Calculated properties

The neutral point defect As_Sb in tetragonal Al4P2AsSb [I-4] (40-atom host supercell) was studied in r2SCAN, where its mean outward shift of the defect site's first shell of neighbours equals -0.143 Å and its largest shift of a host atom equals 0.143 Å.

Within r2SCAN, Cu substituting for Cd in CdHg3S4 [I-42m] (1 in 4) is found to have a lattice constant a of 5.846 Å, a lattice constant c of 11.85 Å, a mean distance from the doped site to its 4 nearest neighbours of 2.297 Å and a change in volume per atom of -2.611 %.

the (10-10) trigonal Ba2MgF6 surface [P-3m1] (9.9 Å slab) was studied in optB88-vdW, where its theoretical band gap equals 5.0 eV.

TiCo2Pt [P4/mmm] was studied in r2SCAN (remark: doubtful: a missing or small moment may come from starting with too little spin, or none), where its density of states within about 0.4 eV of the Fermi level equals 0.785 states/eV per atom.